First-principles data

| crystal | space group | functional | net moment [μB/atom] |
|---|---|---|---|
| MoLiF₄ | P2₁/c | r2SCAN+U+rVV10 | 0.0 |